DFT results

| Compound | Space group | Theory | Result |
|---|---|---|---|
| K3PuSi2O7 | Cmcm | hybrid DFT (HSE06) | calculated E_g^dir 2.82 eV |
| Sn2PoS6 | P-31m | r2SCAN+rVV10 shifted to the HSE06 gap | real part of the refractive index at 589 nm with the electric field perpendicular to c 3.60; real part of the refractive index for E ∥ c at 589 nm 3.14 |
| Pd2HfSb | P4/mmm | DFT (r2SCAN) | average Bader charge of Pd -0.81 e; average Bader charge of Hf 1.78 e; average Bader charge of Sb -0.16 e |
| Ga4As3P | P-43m | DFT (r2SCAN) | band gap pressure coefficient 106 meV/GPa; calculated ∂E_g/∂(ln V) -8.06 eV; calculated rate of change of the minimum vertical gap with the natural logarithm of volume -8.06 eV; bulk modulus (K) 76.1 GPa |
| Y4InN3 | P6_3/mmc | DFT (r2SCAN) | Y 4d PDOS at E_F (states/eV/Y atom) 0.33; In 5s PDOS at E_F (states/eV/In atom) 0.044; In 5p PDOS at E_F (states/eV/In atom) 0.32; N 2p PDOS at E_F (states/eV/N atom) 0.025 |
| La3HfP5 | P63/mcm | DFT (r2SCAN) | interband part of Im ε(ω) at a photon energy of 3 eV 14; interband part of Im ε(ω) at a photon energy of 5 eV 11 |
| Ca3AsP | C2/c | r2SCAN+rVV10 | average Bader charge of Ca 1.41 e; average Bader charge of As -2.09 e; average Bader charge of P -2.13 e |
| Cd4CrPaO8 | R3m | r2SCAN+U | average Bader volume per Cd atom 15.0 Å3; average Bader volume per Cr atom 8.2 Å3; average Bader volume per Pa atom 19.4 Å3; average Bader volume per O atom 13.6 Å3 |
| AuInTe2 | I-42m | GW (G0W0 from r2SCAN) | calculated E_g^dir 2.05 eV; quasiparticle renormalization factor Z at the VBM 0.77; quasiparticle renormalization factor Z at the CBM 0.79; calculated E_g (with SOC) 1.92 eV; calculated lowest direct energy gap with spin–orbit effects 1.92 eV |
| Cs5HAt4 | I4 | r2SCAN+rVV10 | Cs 5p PDOS per atom integrated over occupied states 6.0; barycentre of the filled part of the Cs 5p band referenced to the valence band edge E_v -8.20 eV; H 1s PDOS per atom integrated over occupied states 1.6; barycentre of the filled part of the H 1s band referenced to the valence band edge E_v -0.06 eV; At 6p PDOS per atom integrated over occupied states 5.7; barycentre of the filled part of the At 6p band referenced to the valence band edge E_v -1.32 eV |
| MgPd2Al | Fm-3m | DFT (r2SCAN) | average Bader charge of Mg 1.61 e; average Bader charge of Pd -1.58 e; average Bader charge of Al 1.55 e |
| HfMn6Ge6 | P6/mmm | DFT (r2SCAN) | modulus of the Mn atomic spin moment with SO coupling 2.43 μ_B |
| Er2CoSi2 | C2/m | DFT (r2SCAN) | bare plasma frequency ω_pl 1.69 eV; v_F,rms 2.33 ×10⁵ m/s; electrical resistivity times electron MFP 43.7 ×10⁻¹⁶ Ω m²; minimum unscreened plasma frequency 1.10 eV; ω_p,max 2.03 eV; ρ × λ (best axis) 29.6 ×10⁻¹⁶ Ω m² |
| Remeika phase Sm3Ir4Sn13 | - | DFT (r2SCAN) | density of states at the Fermi energy including spin-orbit interaction 0.34 per eV per atom |
| As2Se2S | P-1 | r2SCAN+rVV10 shifted to the HSE06 gap | calculated optical absorption onset relative to E_g 0.14 eV; optical absorption edge at 10 μm⁻¹ (direct transitions only) 2.63 eV; optical absorption coefficient for vertical transitions at a wavelength of 589 nm 6.6 per μm; ideal solar cell efficiency for a 0.5 μm thick absorber with direct absorption only 28.5 % |
| Ca5TiSn4(BO3)10 | P-1 | r2SCAN shifted to the HSE06 gap | real part of the refractive index at 589 nm with the electric field 29° off the b axis 1.71; refractive index at 589 nm nearly normal to the bc plane 1.80; n(589 nm) at 36° from c 1.80 |